DFT results

Cs2GeBr4 [I4/mmm] was studied in HSEsol, where its formation energy equals -1.41 eV/atom.
bismuth selenide chloride [Pnma] was studied in r2SCAN+rVV10, where its formation energy equals -0.81 eV/atom.
Within r2SCAN+D4, mercury diiodide [Pa-3] is found to have a formation energy of -0.30 eV/atom. Experiment gives HgI2 (β (yellow, monoclinic)) a formation enthalpy of -102.9 kJ/mol (298.15 K).
Within r2SCAN+rVV10, NaCrBr3 [P21/c] is found to have a formation energy of -1.28 eV/atom.
Within r²SCAN, BaAgO2 [Cmcm] is found to have a formation energy of -1.57 eV/atom.
CsNa2Pb2Cl7 [I4/mmm] was studied in r²SCAN, where its formation energy equals -1.75 eV/atom.
Li2CoVO4 [R-3m] was studied in r²SCAN, where its formation energy equals -2.15 eV/atom.
ThGeTe [P4/nmm] was studied in r2SCAN+rVV10, where its formation energy equals -1.11 eV/atom.